crystal, symmetry, system, theory, remark, result
ordered Ba₀.₇₅Ca₀.₂₅, P4/mmm, "(110)-oriented surface, 6.8 Å film", HSE06 hybrid DFT, -, work function 2.32 eV
RbNaTeBr₆, P312, -, r2SCAN meta-GGA, -, lattice constant a 7.386 Å; lattice constant c 7.415 Å
Sc₂Bi₂Sb₂Te₉, -, "neutral antisite Sb on the Sc sublattice (site 1 of 2) in a sheet, 30-atom cell", HSEsol, doubtful, electron affinity 4.16 eV
gadolinium copper oxide Gd₃CuO₆, P1̄, "(110)-oriented surface, 8.8 Å film", r2SCAN meta-GGA, "doubtful: the cells may differ in a second way, such as a distortion that only some of them made, so their differences needn't come from the stated change", electron affinity 4.93 eV
La3Ir3Ga2, P21/m, "neutral La vacancy (8-fold site), 32-atom cell, from the pure elements", SOGGA, doubtful: it includes the strain energy of another functional's geometry, defect formation energy 3.92 eV
Hf₃ZrNi₄Ga₂Sb₂, C2, -, PET-OMat-S (machine-learned potential), -, energy of formation -0.66 eV per atom
tungsten titanium oxide WTi₃O₈, Immm, "(010)-oriented surface, 9.8 Å film", DFT (PBEsol), doubtful, work function 4.92 eV
Zr3Ti3Ge2Si, P31m, -, r2SCAN meta-GGA, -, density of states within about 0.4 eV of the Fermi level 0.644 states/eV per atom
SnSi₄CGe₄, I4̄m2, "neutral antisite Si on the C sublattice, 50-atom cell, from the pure elements", DFT (PBEsol), -, defect formation energy -2.69 eV
strontium magnesium tin nitride SrMg₃SnN₄, Cm, "neutral Mg vacancy (site 3 of 3), 27-atom cell", M08-HX, -, computed gap between filled and empty levels 1.760 eV; net spin moment of the cell 2 μB; largest spin moment on one atom 0.502 μB
Rh-Pd compound RhPd₅, Cmmm, "(010)-oriented surface, 11.6 Å film", r²SCAN+D3(BJ)-ATM, -, work function 5.02 eV
rubidium lithium rhodium bromide Rb₂LiRhBr₆, P3̄m1, "(101̄0)-oriented surface, 18.9 Å film", r2SCAN meta-GGA, -, surface energy 0.12 J/m²